Computed values

LiLaSbH (P3m1) by r2SCAN => atomic volume 19.4 A^3/atom